Within r²SCAN+rVV10, orthorhombic Na<sub>2</sub>Si<sub>2</sub>Se<sub>5</sub> (space group Cmcm) is found to have a computed Kane energy at the minimum direct band gap of 0.02 eV.

Within DFT-r2SCAN, orthorhombic LiTi<sub>6</sub>Nb<sub>3</sub>O<sub>20</sub> (space group Cmm2) is found to have a computed Kane energy at the minimum direct band gap of 0.00 eV.